Compound & System & Functional & Result \\
\hline
gaseous SnCl2(NH3) & - & PBE0-D3(BJ) & R(Sn-Cl), central atom-ligand 2.421 Å; R(Sn-N), central atom-ligand 2.376 Å; q$_{IAO}$ of the central Sn 0.71 e; net atomic charge of the central tin atom by Bader partitioning 1.20 e \\
gaseous SnCl(NH2)3⁻ & doublet, anion of: triamidochlorotin & ωB97X-D3(BJ) & Sn–Cl interatomic distance 2.645 Å; distance from the Sn centre to the nearest ligand N atom 2.069 Å; center-to-ligand d$_{max}$(Sn–N) 2.140 Å; Cl-Sn-N bond angle (min.) 91 °; maximum Cl-Sn-N angle 171 °; smallest N–Sn–N bond angle 93 ° \\